First-principles data

compound  symmetry  system  method  remark  result
Pb₂Ir  No. 225  -  OFR2  -  density of states within about 0.2 eV of the Fermi level 0.401 states/eV per atom; mean Fermi velocity 7.597 10⁵ m/s
SnBa₅S₆  No. 12  ε_biax = -3% in the (100) plane  HSE06  -  calculated smallest direct gap 2.695 eV; mean in-plane stress, positive in tension -2.314 GPa
Nb2NiBi  P21/m  -  LDA  -  density of states within about 0.2 eV of the Fermi level 0.861 states/eV per atom
TaHf₂Se₃Te₃  No. 156  -  rev-vdW-DF2  -  calculated band gap 0.00 eV
CdBa₄O₅  No. 87  with the lattice vectors of Ba₄SrO₅  HSE06  -  mean electron effective mass 0.39 electron masses
RuY₂LiO₆  No. 14  -  PBEsol  doubtful: the gap is so narrow that the bands may be inverted  mean electron effective mass 1.70 electron masses
HgKBr₃  No. 221  -  HSE06  without LO-TO splitting  highest zone-center phonon frequency 139 cm⁻¹
Sr4Pd2Au  R3m  R3m order with 50% unlike pairs  r2SCAN  -  volume 30.3 Å³ per atom
Sn₂Si₅C  No. 156  -  MACE-MPA-0 (machine-learned potential)  -  elastic constant C44 21.27 GPa; Poisson's ratio (Hill average) 0.374; longitudinal speed of sound in a polycrystal 4.794 km/s; transverse speed of sound in a polycrystal 2.149 km/s; elastic Debye temperature 262.2 K
PtZrS₄  No. 10  -  PBE0@PBE  -  calculated smallest direct gap 2.486 eV
HgAg₃KC₆N₆  No. 149  -  HSE06  -  density 3.218 g/cm³; mean distance to the nearest neighbour 1.496 Å; lattice constant a 7.172 Å; lattice constant c 8.334 Å; mean distance from the Hg site to its 6 nearest neighbours 2.395 Å
Sc6P2SbAs3  Cm  -  PET-OMat-S (machine-learned potential)  -  volume 20.8 Å³ per atom
YMg₂AsO₆  No. 146  -  HSE06  -  density 4.732 g/cm³; mean distance to the nearest neighbour 1.917 Å; lattice constant a 5.178 Å; lattice constant c 13.98 Å; mean distance from the As site to its 6 nearest neighbours 1.852 Å
D019 Fe3Ga  P63/mmc  spins parallel  mTASK  -  calculated band gap 0.00 eV
SmNaTl₂Cl₆  No. 225  -  PBEsol  -  density of states within about 0.2 eV of the Fermi level 1.109 states/eV per atom; spin polarisation near the Fermi level 100 %; largest spin moment on one atom 5.037 μB
SnIn₂Cu₆Sb  No. 187  -  PBEsol  -  volume 16.8 Å³ per atom
Sn₆AuPd  No. 148  -  HSE06  -  formation energy -0.10 eV per atom
CdFe₈  No. 139  -  PET-OMat-S (machine-learned potential)  -  elastic constant C44 88.08 GPa; Poisson's ratio (Hill average) 0.302; longitudinal speed of sound in a polycrystal 4.964 km/s; transverse speed of sound in a polycrystal 2.643 km/s; elastic Debye temperature 378.6 K
SrBaNa₂B₂O₆  No. 8  ε_biax = +2% in the (100) plane  HSE06  doubtful: two programs disagree under PBEsol  hole mass (harmonic mean over directions) 2.358 m_e
CrInCs₂Cl₆  No. 225  with the lattice vectors of Cs₂InCrBr₆  r2SCAN50  -  largest spin moment on one atom 3.055 μB
Al₃PtFe₂  No. 123  uniaxial strain ∥ [100]: +2%, transverse dimensions constant  HSE06  -  net magnetic moment 0.61 μB per atom
SnAlAgTe₄  No. 82  -  PBEsol  -  hole mass (harmonic mean over directions) 0.176 m_e
Ba4TaNbO9  P3c1  -  HSE06  -  calculated band gap 5.10 eV
SnZnCu₄  No. 2  -  PET-OMat-S (machine-learned potential)  -  formation energy 0.00 eV per atom